Task: estimate the HISS result for oxygen at an interstitial site near the junction of monoclinic-phase ZrO$_{2}$(001) and amorphous SiO$_{2}$ (4.1 Å into the amorphous SiO2 from interface 1, bonded to 2 Si at charge 0, bonded to 2 Si at charge -2) (remark: one site in one model; shallow levels aren't counted; includes a wider rearrangement of the stack; the defect moves or rebonds away from this site; its depth differs with its charge).
Answer: lowest-energy charge state with the Fermi level at the valence-band maximum of monoclinic ZrO$_{2}$ 0.00 e and stable q for E$_{F}$ = CBM of monoclinic ZrO$_{2}$ -2 e